Simulation summary

Task: estimate the DFT (PBE) result for C substituting for N (site 1 of 3) in HfZr4N5 in C2/m (1 in 15) (remark: doubtful: it includes the strain energy of another functional's geometry).
Answer: substitution energy 1.5 eV

Task: estimate the DFT (PBE) result for a (11-20)-oriented film of tantalum(III) nitride (TaN) (roughly 7 Å in thickness, outermost Ta sites occupied by Nb).
Answer: mean distance to the nearest neighbour 2.154 Å, height between the outermost atoms 5.734 Å and distance from a replaced site to the nearest atom of the rest of the film 2.071 Å

Q: What does PET-MAD-S 1.6 (machine-learned potential) give for Ti2TaNbRu4 in P4/mmm?
A: The shear modulus (Hill average) is 81.87 GPa, the Young's modulus (Hill average) is 210.5 GPa, the elastic constant C11 is 273.3 GPa, the elastic constant C12 is 105.8 GPa, the elastic constant C13 is 111.6 GPa and the elastic constant C33 is 266.9 GPa.

Q: What does HSE06@PBE give for an ultrathin sheet of gallium monoselenide (GaSe)?
A: The electron affinity is 3.3 eV.

Q: What does DFT (PBE) give for the (101) surface of γ-TiCu in P4/nmm (16.6 Å film)?
A: The mean distance to the nearest neighbour is 2.589 Å, the distance between the film's outermost nuclei is 15.62 Å and the shortest distance between two atoms is 2.490 Å.

Task: estimate the rev-vdW-DF2 result for an ultrathin sheet of Sb4SeTe5 in C2/m (thickness of 2 layers).
Answer: computed band gap 0.3 eV

Task: estimate the PBEsol+D3(BJ) result for In2Ga2TeS3 in R3m (remark: doubtful: it includes the strain energy of another functional's geometry).
Answer: energy of formation -0.5 eV per atom

Task: estimate the PBE+D3(BJ) result for an ultrathin sheet of Bi4Sb2Te9 in C2/m (thickness of 2 layers).
Answer: cleavage energy 0.4 J/m²

Q: What does PW91 give for wurtzite-derived magnesium germanium nitride(100) surface (film thickness 5.5 Å) (remark: doubtful: it includes the strain energy of another functional's geometry)?
A: The surface energy is 1.6 J/m².

Q: What does DFT (PBEsol) give for the (11-20) surface of Ga5P2As3 in R3m (7.9 Å film)?
A: The ionization potential is 5.1 eV.

Task: estimate the LAK result for a neutral H interstitial in CaGaGeH in P3m1 (36-atom cell, from the pure elements) (remark: doubtful: it includes the strain energy of another functional's geometry).
Answer: defect formation energy 1.4 eV

Task: estimate the DFT (r2SCAN) result for La2BiO2 in I4/mmm.
Answer: density of states within about 0.4 eV of the Fermi level 0.165 states/eV per atom

Q: What does DFT (LDA) give for defect chalcopyrite CdGa2Te4 in I-4?
A: The energy of formation is -0.3 eV per atom.

Q: What does DFT (PBE) give for Cd4TeSe3 in P-43m?
A: The highest zone-centre vibration of the computed cell is 164.2 cm⁻¹ and the energy of mixing from CdTe and CdSe in the F-43m structure is 10.39 meV/atom.

Q: What does DFT (PBEsol) give for the (11-20) surface of RuCo in R-3m (6.5 Å film) (remark: not the ground state)?
A: The work function is 4.6 eV.

Task: estimate the DFT (LDA) result for TaWMoAsP2 in Cm.
Answer: volume 15 Å³ per atom

Task: estimate the vdW-DF result for WMoTe4 in P-6m2.
Answer: computed widest gap near the Fermi level 0.807 eV and computed gap between filled and empty levels 0.807 eV

Task: estimate the DFT (PBEsol) result for a (101)-oriented film of BaZn2As2 (ca. 8 Å thick, in the ordered crystal's own setting, outermost As sites occupied by P).
Answer: computed band gap 0.7 eV

Task: estimate the DFT (PBEsol) result for the (11-20) surface of Ge3Si in P3m1 (9.9 Å film, hydrogen-capped).
Answer: computed smallest direct gap 1.333 eV

Q: What does DFT (PBEsol) give for FeCoNi(100) surface in I4mm (film thickness 4.9 Å)?
A: The surface energy is 2.8 J/m².

Task: estimate the DFT (PBE) result for the (11-20) surface of Sc3InN4 in R-3m (8.1 Å film).
Answer: surface energy 2.3 J/m²

Task: estimate the CHGNet 0.3.0+D3(BJ) (machine-learned potential) result for LiAgCl2 in R3m (remark: doubtful: it relaxed to a cell whose proportions differ from the given one's by over 8%).
Answer: volume 22 Å³ per atom

Q: What does mBJ give for Cd2Zn2SnGeO8 in Pmm2?
A: The mean electron mass is 0.31 electron masses.

Task: estimate the DFT (r2SCAN) result for Si3C(100) surface in Pmn2_1 (film thickness 10.0 Å).
Answer: computed band gap 0.6 eV

Task: estimate the DFT (PBE) result for a neutral Te vacancy defect (next to 2 Ti and 1 Zr) in a sheet of TiZrPTe2 (cell size N_atoms = 20).
Answer: height between the outermost atoms 6.577 Å, mean outward shift of the defect site's first shell of neighbours 0.127 Å and largest shift of a host atom 0.162 Å

Task: estimate the HSEsol result for the (100) surface of Al2PAs in Pmn21 (5.9 Å film).
Answer: computed smallest direct gap 0.986 eV

Q: What does DFT (PBEsol) give for the (100) surface plane of lithium metagermanate (Li2GeO3) in Cmc2_1 (film thickness 4.8 Å) (remark: doubtful: it includes the strain energy of another functional's geometry)?
A: The surface energy is 0.6 J/m².

Task: estimate the DFT (LDA) result for Bi substituting for Sb in LiCaSb in P4/nmm (under +1% of biaxial strain in the (001) plane (on the ordered crystal's own axes), 1 in 8) (remark: doubtful: it includes the strain energy of another functional's geometry).
Answer: substitution energy 0.3 eV

Task: estimate the DFT (PBEsol) result for the (110) surface of CdPdO2 in Pmna (3.5 Å film).
Answer: surface energy 1.1 J/m²

Task: estimate the DFT (LDA) result for MnFe2Co2 in Imm2 (remark: doubtful).
Answer: density of states within about 0.2 eV of the Fermi level 1.643 states/eV per atom, spin polarisation near the Fermi level 2.00 % and largest spin moment on one atom 1.448 μB

Task: estimate the optB88-vdW result for Sc2AlInN4 in Cmmm.
Answer: volume 11 Å³ per atom

As measured, Si3N4 (amorphous) has a band gap of 5.0 eV (stoichiometric).
Q: What does r2SCAN0 give for willemite-II trisilicon tetranitride?
A: The computed widest gap near the Fermi level is 6.670 eV and the computed gap between filled and empty levels is 6.670 eV.